Calculated properties

According to DFT-r2SCAN, Au5InGa (P4/mmm) has an Au 5d projected DOS at the Fermi level (states/eV per Au atom) of 0.085, an In 5s projected DOS at the Fermi level (states/eV per In atom) of 0.12, an In 5p projected DOS at the Fermi level (states/eV per In atom) of 0.35, a Ga 4s projected DOS at the Fermi level (states/eV per Ga atom) of 0.080 and a Ga 4p projected DOS at the Fermi level (states/eV per Ga atom) of 0.35.
According to DFT-r2SCAN, LaPd2Au (P4/mmm) has a La 5d projected DOS at the Fermi level (states/eV per La atom) of 0.20, a La 4f projected DOS at the Fermi level (states/eV per La atom) of 0.034, a Pd 4d projected DOS at the Fermi level (states/eV per Pd atom) of 0.10 and an Au 5d projected DOS at the Fermi level (states/eV per Au atom) of 0.039.
At the DFT-r2SCAN level, Pd6SbSn (P4/mmm) shows a Pd 4d projected DOS at the Fermi level (states/eV per Pd atom) of 0.31, a Sn 5s projected DOS at the Fermi level (states/eV per Sn atom) of 0.045, a Sn 5p projected DOS at the Fermi level (states/eV per Sn atom) of 0.28, a Sb 5s projected DOS at the Fermi level (states/eV per Sb atom) of 0.058 and a Sb 5p projected DOS at the Fermi level (states/eV per Sb atom) of 0.78.
At the DFT-r2SCAN level, BaCuZn2 (R-3m) shows a Ba 5d projected DOS at the Fermi level (states/eV per Ba atom) of 1.22, a Cu 3d projected DOS at the Fermi level (states/eV per Cu atom) of 0.096 and a Zn 3d projected DOS at the Fermi level (states/eV per Zn atom) of 0.009.
At the DFT-r2SCAN level, Ca4Ge3Ni4 (Cmcm) shows a Ca 3d projected DOS at the Fermi level (states/eV per Ca atom) of 0.22, a Ni 3d projected DOS at the Fermi level (states/eV per Ni atom) of 0.51, a Ge 4s projected DOS at the Fermi level (states/eV per Ge atom) of 0.022 and a Ge 4p projected DOS at the Fermi level (states/eV per Ge atom) of 0.38.
According to DFT-r2SCAN, Ba2Cu5Pt5 (Pmmm) has a Ba 5d projected DOS at the Fermi level (states/eV per Ba atom) of 0.11, a Pt 5d projected DOS at the Fermi level (states/eV per Pt atom) of 0.35 and a Cu 3d projected DOS at the Fermi level (states/eV per Cu atom) of 0.096.
According to DFT-r2SCAN, BS3Se4Y8 (R-3m) has an Y 4d projected DOS at the Fermi level (states/eV per Y atom) of 0.47, a B 2p projected DOS at the Fermi level (states/eV per B atom) of 0.079, a Se 4p projected DOS at the Fermi level (states/eV per Se atom) of 0.061 and a S 3p projected DOS at the Fermi level (states/eV per S atom) of 0.042.
At the DFT-r2SCAN level, AsPd3Sb2Sr2 (Immm) shows a Sr 4d projected DOS at the Fermi level (states/eV per Sr atom) of 0.19, a Pd 4d projected DOS at the Fermi level (states/eV per Pd atom) of 0.23, a Sb 5s projected DOS at the Fermi level (states/eV per Sb atom) of 0.031, a Sb 5p projected DOS at the Fermi level (states/eV per Sb atom) of 0.40, an As 4s projected DOS at the Fermi level (states/eV per As atom) of 0.015 and an As 4p projected DOS at the Fermi level (states/eV per As atom) of 0.23.
According to DFT-r2SCAN, LaNi4As2 (R-3m) has a La 5d projected DOS at the Fermi level (states/eV per La atom) of 0.48, a La 4f projected DOS at the Fermi level (states/eV per La atom) of 0.051, a Ni 3d projected DOS at the Fermi level (states/eV per Ni atom) of 0.70, an As 4s projected DOS at the Fermi level (states/eV per As atom) of 0.024 and an As 4p projected DOS at the Fermi level (states/eV per As atom) of 0.24.
At the DFT-r2SCAN level, La2P4ScZr (P2/m) shows a La 5d projected DOS at the Fermi level (states/eV per La atom) of 0.28, a La 4f projected DOS at the Fermi level (states/eV per La atom) of 0.061, a Sc 3d projected DOS at the Fermi level (states/eV per Sc atom) of 0.24, a Zr 4d projected DOS at the Fermi level (states/eV per Zr atom) of 0.51 and a P 3p projected DOS at the Fermi level (states/eV per P atom) of 0.080.
At the DFT-r2SCAN level, La3Mg (C2/m) shows a La 5d projected DOS at the Fermi level (states/eV per La atom) of 1.02 and a La 4f projected DOS at the Fermi level (states/eV per La atom) of 0.11.
At the DFT-r2SCAN level, AgSSc3 (Pnma) shows a Sc 3d projected DOS at the Fermi level (states/eV per Sc atom) of 0.80, an Ag 4d projected DOS at the Fermi level (states/eV per Ag atom) of 0.047 and a S 3p projected DOS at the Fermi level (states/eV per S atom) of 0.035.
At the DFT-r2SCAN level, Ag2Co2La5 (Cmce) shows a La 5d projected DOS at the Fermi level (states/eV per La atom) of 0.89, a La 4f projected DOS at the Fermi level (states/eV per La atom) of 0.099, a Co 3d projected DOS at the Fermi level (states/eV per Co atom) of 0.45 and an Ag 4d projected DOS at the Fermi level (states/eV per Ag atom) of 0.037.
According to DFT-r2SCAN, ThSi2-type barium digermanide has a Ba 5d projected DOS at the Fermi level (states/eV per Ba atom) of 0.29, a Ge 4s projected DOS at the Fermi level (states/eV per Ge atom) of 0.049 and a Ge 4p projected DOS at the Fermi level (states/eV per Ge atom) of 0.34.
At the DFT-r2SCAN level, Pt3Rh2 (I4/mmm) shows a Rh 4d projected DOS at the Fermi level (states/eV per Rh atom) of 1.49 and a Pt 5d projected DOS at the Fermi level (states/eV per Pt atom) of 1.06.
According to DFT-r2SCAN, discandium carbide (Sc2C) (R-3m) has a Sc 3d projected DOS at the Fermi level (states/eV per Sc atom) of 0.67 and a C 2p projected DOS at the Fermi level (states/eV per C atom) of 0.039.